Formula	Symmetry	Method	Result
Cr3 Hf2 Mn1	No. 12	r2SCAN	shortest Cr–Cr bond length 2.54 angstrom; shortest Cr–Mn distance 2.54 angstrom; shortest Hf–Cr distance 2.90 angstrom
I6 Li1 Nb1	No. 12	r2SCAN+rVV10	shortest Nb–I distance 2.74 angstrom; shortest Li–I distance 2.86 angstrom
CsAgZrS3	P21/m	r2SCAN+rVV10	shortest Ag–S distance 2.49 angstrom; shortest Zr–S distance 2.52 angstrom; shortest Cs–S distance 3.44 angstrom
Cu1 Pd1 Y1 Zn1	No. 160	r2SCAN	shortest Cu–Zn distance 2.52 angstrom; shortest Pd–Zn distance 2.58 angstrom; shortest Y–Cu distance 2.82 angstrom